Calculated properties

crystal & case & theory & remark & ΔE for desorption of the volatile product [eV] \\
\hline
α-cristobalite SiO₂(101) slab with 4.9 single Si–OH groups per square nanometer of surface & reaction O-SiH(NMe2)2* + H2O → O-Si(NMe2)2(OH)* + H2 (co-reactant's ligand exchange; following O-H* + SiH(NMe2)3 → O-SiH(NMe2)2* + HNMe2; the grafted Si is bonded to one O of the surface), computational cell spanning 1.63 nm^2 & HSE06-D3(BJ)//r2SCAN+rVV10 with a ωB97M-V cluster correction & not checked against measurements; includes a rearrangement after desorption & -0.38 \\